Compound & Space group & Case & Method & Result \\
\hline
Cd4ZnSSe4 & Imm2, No. 44 & +3% shear strain between [100] and [010] & DFT-r2SCAN & lowest q = 0 optical phonon frequency ν_opt (minus sign if imaginary) 34.18 cm-1 \\
AgAuTi4 & Cmmm, No. 65 & - & SevenNet-0 (machine-learned potential) & lowest q = 0 optical phonon frequency ν_opt (minus sign if imaginary) 80.36 cm-1 \\
BaCu2GaS4 & I-42m & - & PET-OMAD-S (machine-learned potential) & lowest q = 0 optical phonon frequency ν_opt (minus sign if imaginary) 58.03 cm-1 \\
GeSi5C2 & Pmm2 & +3.6% uniaxial strain along [100] & DFT (LDA) & lowest q = 0 optical phonon frequency ν_opt (minus sign if imaginary) 104.3 cm-1 \\
ZnTiZr2 & P4/mmm, No. 123 & - & DFT-PBEsol & lowest q = 0 optical phonon frequency ν_opt (minus sign if imaginary) 121.4 cm-1 \\
Ge7S5SeTe & R3m, No. 160 & - & MACE-MPA-0 (machine-learned potential) & lowest q = 0 optical phonon frequency ν_opt (minus sign if imaginary) 26.88 cm-1 \\
NiPtGe2Si2 & R-3m, No. 166 & - & MACE-MPA-0 (machine-learned potential) & lowest q = 0 optical phonon frequency ν_opt (minus sign if imaginary) 33.81 cm-1 \\
Al3GaInSb5 & R3m, No. 160 & - & DFT-r2SCAN & lowest q = 0 optical phonon frequency ν_opt (minus sign if imaginary) 32.04 cm-1; Tr(κL)/3 at 300 K 18.87 W/(m K); κph(300 K) perpendicular to the c axis 22.55 W/(m K); mean κ_lat of the monoisotopic crystal at T = 300 K 19.25 W/(m K) \\
Pb2Ge3 & Imma, No. 74 & - & PET-OMAD-S (machine-learned potential) & lowest q = 0 optical phonon frequency ν_opt (minus sign if imaginary) 13.86 cm-1 \\
RhMg2 & I4/mcm, No. 140 & - & DFT-PBEsol & lowest q = 0 optical phonon frequency ν_opt (minus sign if imaginary) 90.10 cm-1; e-ph resistivity at 300 K (I ∥ ab) 5.190 μΩ·cm; ρph(300 K) along c 10.84 μΩ·cm; EPC constant λ 0.186; average distance an electron travels between collisions at 300 K 19.65 nm \\
Ge2Te3 & R-3m & - & DFT (LDA) & lowest q = 0 optical phonon frequency ν_opt (minus sign if imaginary) 60.99 cm-1 \\
SnCdO3 & P21/m, No. 11 & -2.25% uniaxial strain along [010], other dimensions held & DFT-PBEsol & lowest q = 0 optical phonon frequency ν_opt (minus sign if imaginary) 52.26 cm-1 \\